Calculated properties

formula; symmetry; case; method; remark; result
interstitial O near the HfO2/GaN(0001) interface; -; d = 3.5 Å into a-HfO2 from interface 1 (GaN Ga face (0001) / HfO2), 3×Hf + 1×O in the 0 state, 4×Hf in the -2 state; HSE06 hybrid DFT; "one site in one model; includes a wider rearrangement of the stack; not converged with the cell's size; this method missed its lab check; includes rebonding"; mass-weighted distortion ΔQ (0/-2) 28.3 amu^½ Å
H_i near the SiO2/Si0.75Ge0.25(110) interface, Si0.75Ge0.25 coherently strained to Si; -; depth of 0.4 Å in amorphous SiO2 from interface 1, 1 Si neighbor(s) in charge state +1, 1 Si neighbor(s) in charge state -1; HSE06 hybrid DFT; "one site in one model; its rebonding leaves an atom further out short of a bond; this method missed its lab check; includes rebonding"; mass-weighted distortion ΔQ (+1/-1) 12.3 amu^½ Å
near-interface Zn_Hf in an a-HfO2/a-InGa3Zn2O8 stack; -; site in the amorphous HfO2 film, 2.5 Å off interface 2, CN = 6 (O); HSE06 hybrid DFT; "one site in one model; includes a wider rearrangement of the stack; involves a charge at which the stack's own anions bond to each other; not converged with the cell's size; this method missed its lab check; includes rebonding"; mass-weighted distortion ΔQ (0/-2) 21.1 amu^½ Å
HfZrO4; Pc; Sc on Hf's site, net spin 1 μB at charge 0 and 0 μB at charge -1; DD-r2SCAN; the same atoms are lower as another defect; "total mass-weighted distortion ΔQ (0/-1) 2.81 amu^½ Å; maximum atomic displacement between charge states 0 and -1 0.17 Å"
alpha-quartz SiO2; P3221; C on Si's site next to Ge on Si's site, net spin 1 μB at charge +1 and 0 μB at charge 0; HSE06 hybrid DFT; -; "total mass-weighted distortion ΔQ (+1/0) 6.09 amu^½ Å; maximum atomic displacement between charge states +1 and 0 0.75 Å"
InGaZnO4; P2/m, monoclinic; aluminum substituting for gallium next to lithium substituting for zinc, ordered cation arrangement, net magnetization 1 μB (q = 0), 0 μB (q = -1); DD-r2SCAN; the pair isn't bound at some charges; "total mass-weighted distortion ΔQ (0/-1) 2.58 amu^½ Å; maximum atomic displacement between charge states 0 and -1 0.15 Å"
rutile GeO2; P42/mnm, tetragonal; silver substituting for germanium, total spin moment of 2 μB in the -1 charge state and 1 μB in the -2 charge state; HISS; -; "total mass-weighted distortion ΔQ (-1/-2) 1.27 amu^½ Å; maximum atomic displacement between charge states -1 and -2 0.14 Å"
alpha-Al2O3; R-3c, rhombohedral; manganese substituting for aluminum, total spin moment of 4 μB in the 0 charge state and 5 μB in the -1 charge state; r2SCAN meta-GGA; -; "total mass-weighted distortion ΔQ (0/-1) 1.93 amu^½ Å; maximum atomic displacement between charge states 0 and -1 0.19 Å"
bixbyite In2O3; -; bromine substituting for oxygen, total spin moment of 1 μB in the +2 charge state and 0 μB in the +1 charge state; r2SCAN meta-GGA; one charge would lose its carrier to a band; "total mass-weighted distortion ΔQ (+2/+1) 3.69 amu^½ Å; maximum atomic displacement between charge states +2 and +1 0.24 Å"
oxygen interstitial close to the amorphous HfO2/amorphous In2O3 interface; -; depth of 3.1 Å in amorphous HfO2 from interface 1, 3 Hf neighbor(s) in charge state 0, 3 Hf neighbor(s) in charge state -2; HSE06 hybrid DFT; "one site in one model; one charge is only metastable; includes a wider rearrangement of the stack; the defect moves or rebonds away from this site; not converged with the cell's size; its depth differs with its charge; this method missed its lab check; includes rebonding"; mass-weighted distortion ΔQ (0/-1) 20.0 amu^½ Å
wurtzite BeO; -; fluorine substituting for oxygen, spin magnetic moments of 1 and 0 μB in charge states -2 and -3, respectively, metastable in charge state -3; DD-r2SCAN; one charge is never the lowest (negative U); "total mass-weighted distortion ΔQ (-2/-3) 2.89 amu^½ Å; maximum atomic displacement between charge states -2 and -3 0.47 Å"
interstitial H near the orthorhombic Hf0.5Zr0.5O2(100)/amorphous Al2O3 interface; -; z = 3.6 Å into a-Al2O3 (z = 0 at interface 1), nearest bonded atoms 1 O at q = +1 and 2 Al at q = -1; HSE06 hybrid DFT; "one site in one model; includes a wider rearrangement of the stack; this method missed its lab check; includes rebonding"; mass-weighted distortion ΔQ (+1/-1) 12.9 amu^½ Å
cubic Sc2O3; Ia-3, cubic; magnesium substituting for scandium, 6-coordinate Sc site, mean Sc–O bond length 2.12 Å, spin-only moments 1 μB (charge 0) and 0 μB (charge -1), charge 0 in a higher-lying local minimum; DD-r2SCAN; the same atoms are lower as another defect; "total mass-weighted distortion ΔQ (0/-1) 2.19 amu^½ Å; maximum atomic displacement between charge states 0 and -1 0.22 Å"
anatase TiO2; I41/amd; Sn on Ti's site, net spin 1 μB at charge +1 and 0 μB at charge 0; r2SCAN meta-GGA; one charge would lose its carrier to a band; "total mass-weighted distortion ΔQ (+1/0) 1.96 amu^½ Å; maximum atomic displacement between charge states +1 and 0 0.14 Å"
rutile SnO2; P42/mnm; Os on Sn's site, net spin 1 μB at charge +3 and 0 μB at charge +2; r2SCAN meta-GGA; one charge would lose its carrier to a band; "total mass-weighted distortion ΔQ (+3/+2) 1.80 amu^½ Å; maximum atomic displacement between charge states +3 and +2 0.07 Å"
zinc blende CdTe; -; lead substituting for cadmium, total spin moment of 1 μB in the +1 charge state and 0 μB in the 0 charge state; HISS; -; "total mass-weighted distortion ΔQ (+1/0) 3.21 amu^½ Å; maximum atomic displacement between charge states +1 and 0 0.11 Å"
near-interfacial Ge_i defect in a heterostructure of HfO2/SiO2 on Si0.75Ge0.25(001) epitaxially strained to Si; -; 1.4 Å into the amorphous SiO2 from interface 4, the lower (001) face of Si0.75Ge0.25 against SiO2, bonded to 3 O at charge +2, bonded to 1 H + 1 O + 2 Si at charge 0; HSE06 hybrid DFT; "one site in one model; one charge is only metastable; the defect moves or rebonds away from this site; not converged with the cell's size; this method missed its lab check; includes rebonding"; mass-weighted distortion ΔQ (+2/0) 51.3 amu^½ Å
h-BN; P63/mmc, hexagonal; carbon substituting for boron, total spin moment of 1 μB in the 0 charge state and 0 μB in the -1 charge state; HISS; -; "total mass-weighted distortion ΔQ (0/-1) 1.63 amu^½ Å; maximum atomic displacement between charge states 0 and -1 0.33 Å"
interstitial O near the interface of Al2O3 on cation-terminated In0.5Ga0.5As(001); -; 3.0 Å into the In0.5Ga0.5As from interface 2, the lower cation-terminated (001) face of In0.5Ga0.5As against Al2O3, bonded to 1 As + 1 Ga at charge 0, bonded to 2 Al + 1 Ga at charge -2; HSE06 hybrid DFT; "one site in one model; one charge is only metastable; its depth differs with its charge; this method missed its lab check; includes rebonding"; mass-weighted distortion ΔQ (0/-2) 20.6 amu^½ Å
diamond cubic Si; Fd-3m, cubic; gallium on a lattice site next to indium on a lattice site, total spin moment of 0 μB in the 0 charge state and 1 μB in the -1 charge state; HSE06 hybrid DFT; -; "total mass-weighted distortion ΔQ (0/-1) 2.41 amu^½ Å; maximum atomic displacement between charge states 0 and -1 0.17 Å"
H_i near the SiO2/Si0.5Ge0.5(001) interface, Si0.5Ge0.5 coherently strained to Si; -; 4.0 Å inside the Si0.5Ge0.5 from interface no. 2, bonded to 2 Si for the +1 charge state, to 1 Si for the -1 charge state; HSE06 hybrid DFT; "one site in one model; a metastable level; this method missed its lab check; includes rebonding"; mass-weighted distortion ΔQ (0/-1) 7.7 amu^½ Å
hexagonal La2O3; P-3m1; C on La's site, net spin 1 μB at charge -2 and 2 μB at charge -3, in a metastable form at charge -2; HSE06 hybrid DFT; "one charge is never the lowest (negative U); the same atoms are lower as another defect"; "total mass-weighted distortion ΔQ (-2/-3) 5.00 amu^½ Å; maximum atomic displacement between charge states -2 and -3 0.64 Å"
zinc-blende GaP; F-43m; Nb on Ga's site, net spin 2 μB at charge 0 and 1 μB at charge -1; HSE06 hybrid DFT; the spin is unsure; "total mass-weighted distortion ΔQ (0/-1) 0.97 amu^½ Å; maximum atomic displacement between charge states 0 and -1 0.04 Å"
zircon (ZrSiO4); -; hydrogen interstitial, total spin moment of 0 μB in the +1 charge state and 1 μB in the 0 charge state; r2SCAN meta-GGA; one charge is never the lowest (negative U); "total mass-weighted distortion ΔQ (+1/0) 1.07 amu^½ Å; maximum atomic displacement between charge states +1 and 0 0.07 Å"